Calculated properties

Within DFT (r2SCAN), La2MgNi16 (R3m) is found to have a K$_{0}$ of 150 GPa.
Fm-3m Rh(110) on Pnma GdGaO3(100) was studied in r2SCAN+rVV10 with HSE06 band edges (remark: this method failed a lab check: a barrier's change between two metals on one substrate; 4f levels left out), where its n-SBH equals 2.68 eV and its p-SBH equals 3.15 eV.
P63/mmc Mg(10-10) on P21/c GeS2(001) was studied in r2SCAN+rVV10 with HSE06 band edges (remark: this method failed a lab check: a barrier's change between two metals on one substrate), where its n-SBH equals 1.33 eV and its p-SBH equals 2.12 eV.
Within r2SCAN+rVV10, tetragonal PtS(101) deposited on cubic Si(111) is found to have a work of interfacial separation of 2.39 J/m², a closest atomic contact across the interface of 2.19 Å and an interface dipole potential of 0.577 eV.